[transition-state theory on rev-vdW-DF2//r²SCAN+rVV10] bare W(110), reaction Mo(CO)6 → Mo(CO)5* + CO* at a full inhibitor layer of butylphosphonic acid (bound by BuPO3H2 → PC4H10O3* + ½ H2; 5.4 per nm²), 1.48 nm² cell, gas at 10 Pa (remark: not checked against measurements; a structure isn't fully relaxed; an inhibitor lifts off the surface, over an unknown barrier; from a constrained structure, not a true saddle; includes a rearrangement of the surface; the final products' energy is unknown; the inhibitors move aside, over an unknown barrier; with estimated vibrations): common logarithm of the net per-site reaction rate in s⁻¹ at 150 °C, competition from other reactions ignored = -61.2, common logarithm of the net per-site reaction rate in s⁻¹ at 250 °C, competition from other reactions ignored = -50.0, common logarithm of the net per-site reaction rate in s⁻¹ at 350 °C, competition from other reactions ignored = -42.3
[a collision-limit estimate on PBE0-D3(BJ)] gas-phase reaction Ga(vinyl)3 → Ga(vinyl)2 + vinyl (remark: not checked against measurements): log10 of an upper bound on the high-pressure rate constant in s⁻¹ at 200 °C = -18.6, log10 of an upper bound on the high-pressure rate constant in s⁻¹ at 300 °C = -12.0, log10 of an upper bound on the high-pressure rate constant in s⁻¹ at 400 °C = -7.3
[HSE06 on r²SCAN geometries] Si in Fd-3m, ordered alloy with In on 1 of 16 Si sites, neutral Si15In cell of symmetry F-43m, in shear on (111) along [11-2], other stresses relaxed (remark: not checked against measurements; earlier instabilities weren't tested): theoretical strength in shear τth (estimated at the strain of the r²SCAN stress peak) = 7.64 GPa
[LAK on r²SCAN geometries] InGaZnO4 in a low-density amorphous state at 5.24 g/cm³, O atom (neighbours Ga at 1.84 Å (which has 3 O), Zn at 1.97 Å (4 O), In at 2.07 Å (5 O); 2.83 Å from the defect) at an O vacancy (charge +1; the missing O was bonded to 1 In, 1 Ga and 1 Zn; nearest metals Ga at 1.6 Å, Zn at 2.4 Å, In at 3.3 Å, Zn at 3.3 Å and Zn at 3.4 Å) (remark: not checked against measurements; a learned potential made the glass; this form is never the stable one in HSE06): isotropic component of the ¹⁷O hyperfine tensor = -52.0 MHz, smallest-magnitude principal value of the ¹⁷O hyperfine tensor = -39.4 MHz, intermediate-magnitude principal value of the ¹⁷O hyperfine tensor = -40.0 MHz, ¹⁷O HFC tensor principal value of greatest magnitude = -76.7 MHz